Calculated properties

r2SCAN+rVV10 gives amorphous 55.5ZnO·39.8SnO<sub>2</sub>·4.7Ga<sub>2</sub>O<sub>3</sub> (remark: a learned potential made the glass) a Cahill-Pohl minimum thermal conductivity at 300 K of 0.96 W/(m·K), a Cahill–Pohl κ<sub>min</sub> in the high-temperature limit of 1.1 W/(m·K), a longitudinal sound velocity of 5.17 km s⁻¹ and a shear wave velocity of 2.61 km s⁻¹.
r2SCAN+rVV10 gives amorphous 28.2Bi<sub>2</sub>O<sub>3</sub>·71.8TeO<sub>2</sub> (remark: a learned potential made the glass) a Cahill-Pohl minimum thermal conductivity at 300 K of 0.49 W/(m·K), a Cahill–Pohl κ<sub>min</sub> in the high-temperature limit of 0.51 W/(m·K), a longitudinal sound velocity of 2.81 km s⁻¹ and a shear wave velocity of 1.58 km s⁻¹.
r2SCAN+rVV10 predicts that amorphous 78.5SnO<sub>2</sub>·11.5ZrO<sub>2</sub>·4.7In<sub>2</sub>O<sub>3</sub>·5.2ZnO (remark: a learned potential made the glass) has a Cahill-Pohl minimum thermal conductivity at 300 K of 0.99 W/(m·K), a Cahill–Pohl κ<sub>min</sub> in the high-temperature limit of 1.1 W/(m·K), a longitudinal sound velocity of 5.44 km s⁻¹ and a shear wave velocity of 2.82 km s⁻¹.
r2SCAN+rVV10 gives amorphous Si61Ti30Nb9 oxide (remark: a learned potential made the glass) a Cahill-Pohl minimum thermal conductivity at 300 K of 0.93 W/(m·K), a Cahill–Pohl κ<sub>min</sub> in the high-temperature limit of 1.0 W/(m·K), a longitudinal sound velocity of 5.13 km s⁻¹ and a shear wave velocity of 3.01 km s⁻¹.
r2SCAN+rVV10 predicts that amorphous Si91B9 at 2.336 g/cm³ (remark: a learned potential made the glass) has a Cahill-Pohl minimum thermal conductivity at 300 K of 1.1 W/(m·K), a Cahill–Pohl κ<sub>min</sub> in the high-temperature limit of 1.3 W/(m·K), a longitudinal sound velocity of 7.93 km s⁻¹ and a shear wave velocity of 4.60 km s⁻¹.
r2SCAN+rVV10 predicts that amorphous Si<sub>0.65</sub>Ba<sub>0.35</sub>O<sub>0.582</sub>N<sub>0.712</sub> (remark: a learned potential made the glass) has a Cahill-Pohl minimum thermal conductivity at 300 K of 0.91 W/(m·K), a Cahill–Pohl κ<sub>min</sub> in the high-temperature limit of 1.0 W/(m·K), a longitudinal sound velocity of 5.33 km s⁻¹ and a shear wave velocity of 2.96 km s⁻¹.
r2SCAN+rVV10 predicts that amorphous As<sub>46</sub>Te<sub>54</sub> (remark: a learned potential made the glass; its conductivities tend to be high) has a Cahill-Pohl minimum thermal conductivity at 300 K of 0.25 W/(m·K), a Cahill–Pohl κ<sub>min</sub> in the high-temperature limit of 0.26 W/(m·K), a longitudinal sound velocity of 2.22 km s⁻¹ and a shear wave velocity of 1.20 km s⁻¹.
r2SCAN+rVV10 predicts that amorphous Si<sub>68</sub>N<sub>24</sub>O<sub>8</sub> (ρ = 2.502 g/cm³) (remark: a learned potential made the glass) has a Cahill-Pohl minimum thermal conductivity at 300 K of 1.2 W/(m·K), a Cahill–Pohl κ<sub>min</sub> in the high-temperature limit of 1.6 W/(m·K), a longitudinal sound velocity of 8.11 km s⁻¹ and a shear wave velocity of 4.78 km s⁻¹.